Calculated properties

We ran r2SCAN+rVV10 on Na₃AmBr₆ [R3, no. 146] and found that its other spins edge below the valence band top is 1.05 eV and its other spins edge above the conduction band bottom is 2.64 eV.
When HfTi₃Zn₂ [P4/mmm, no. 123] is calculated with DFT (r2SCAN), the computed band gap is 0.00 eV.
We ran hybrid DFT (HSE06) on PuFe₂AsN [Cmcm, no. 63] and found that its computed band gap is 0.00 eV.
When Co₂Rh₅Ir₂ [C2/m, no. 12] is calculated with DFT (r2SCAN), the states at the Fermi level per eV per atom of its element (Co 3d) is 1.06, the states at the Fermi level per eV per atom of its element (Rh 4d) is 1.00 and the states at the Fermi level per eV per atom of its element (Ir 5d) is 0.94.
When NaAs₂S₃ [Cm, no. 8] is calculated with r2SCAN+rVV10, the energy above hull is 110 meV/atom, the cohesive energy is 3.17 eV/atom and the density is 2.81 g/cm³.
We ran r2SCAN shifted to the HSE06 gap on Ag₂GeO₃ [Cmc2₁, no. 36] and found that its computed onset above band gap is 0.52 eV, its onset of direct absorption at 10 per μm is 3.09 eV, its direct absorption at 589 nm is 5.6 per μm and its efficiency of an ideal solar cell 0.5 μm thick by direct absorption is 18.9 %.
When C20H20O6 [P-1] is calculated with hybrid DFT (HSE06), the computed band gap is 4.60 eV.
We ran DFT (r2SCAN) on MnRuRh4 [P4/mmm] and found that its field gradient Vzz (Mn) is -1.35 ×10²¹ V/m², its field gradient's asymmetry (Mn) is 0.00, its quadrupole coupling size (Mn) is 10.7 MHz, its highest NQR line (Mn) is 3.22 MHz, its field gradient Vzz (Ru) is -1.21 ×10²¹ V/m² and its field gradient's asymmetry (Ru) is 0.00.